Relaxed structures from a DFT study of the aqueous cleavage of the Si-O bond of Si(OSiH3)(OH)2-OSiH3 (a cluster model of SiO2) by F⁻; 4 further explicit waters

They can include metastable forms and fragments. Learned potentials proposed many of the starting structures.

The reactants' complex (1 F, 16 H, 8 O and 3 Si atoms, charge -1, singlet), relaxed in B3LYP-D4 in a continuum of water:
28
pbc="F F F"
O 1.115 0.102 1.598
Si 0.85 -1.006 0.449
O -0.488 -1.903 0.654
O 0.777 -0.28 -1.031
Si 1.753 0.612 -2.029
O 2.123 -2.018 0.473
Si 2.82 -3.375 -0.141
F -0.317 2.156 1.745
O -2.519 1.169 2.683
O -1.994 0.594 -1.624
O -1.17 2.974 -0.555
O -2.848 -0.682 0.68
H 0.537 0.935 1.649
H -1.386 -1.461 0.699
H 2.984 -0.153 -2.34
H 2.118 1.891 -1.375
H 0.991 0.878 -3.269
H 2.772 -3.346 -1.623
H 4.229 -3.411 0.314
H 2.105 -4.578 0.35
H -3.185 1.873 2.696
H -1.682 1.603 2.352
H -1.156 0.098 -1.605
H -1.73 1.487 -1.283
H -0.417 3.339 -1.043
H -0.799 2.686 0.328
H -2.797 -0.008 1.402
H -2.685 -0.176 -0.152

The products' complex (1 F, 16 H, 8 O and 3 Si atoms, charge -1, singlet), relaxed in B3LYP-D4 in a continuum of water:
28
pbc="F F F"
O 0.199 0.657 -1.764
Si 0.378 1.893 -0.8
O 1.826 2.039 -0.051
O -0.825 1.972 0.317
Si -1.107 2.249 1.913
O -1.711 -0.963 -1.288
Si -2.889 -0.61 -0.193
F 0.25 3.303 -1.605
O 0.229 -2.833 -0.589
O 2.937 -0.317 0.601
O 0.799 -1.611 1.815
O 2.068 -1.187 -1.882
H -0.964 -0.277 -1.477
H 2.273 1.194 0.233
H -2.572 2.299 2.121
H -0.503 3.539 2.329
H -0.528 1.156 2.733
H -3.574 0.67 -0.503
H -3.876 -1.716 -0.259
H -2.357 -0.541 1.193
H -0.547 -2.289 -0.855
H 0.963 -2.424 -1.101
H 2.224 -0.756 1.125
H 2.827 -0.7 -0.299
H 0.084 -0.979 1.981
H 0.536 -2.085 0.985
H 2.478 -1.234 -2.758
H 1.382 -0.449 -1.922

An intermediate (1 F, 16 H, 8 O and 3 Si atoms, charge -1, singlet), relaxed in B3LYP-D4 in a continuum of water:
28
pbc="F F F"
O -0.77 -0.554 -1.253
Si -0.446 0.242 0.197
O 1.11 0.244 0.848
O -1.632 1.168 0.917
Si -2.153 2.721 0.813
O -0.901 -1.174 1.142
Si -2.045 -1.363 2.296
F 0.051 1.613 -0.765
O 0.77 -3.311 0.402
O 3.226 0.033 -0.955
O 1.611 -1.993 -2.007
O 1.974 1.889 -2.65
H -1.213 -1.402 -1.101
H 1.227 -0.456 1.507
H -3.277 2.867 1.77
H -2.645 3.044 -0.55
H -1.085 3.683 1.183
H -3.42 -1.133 1.781
H -1.964 -2.77 2.77
H -1.827 -0.474 3.467
H 0.158 -2.611 0.717
H 1.134 -2.941 -0.432
H 2.548 0.139 -0.249
H 2.968 0.718 -1.61
H 2.296 -1.36 -1.688
H 0.785 -1.472 -1.936
H 1.234 1.846 -2.005
H 2.285 2.806 -2.612
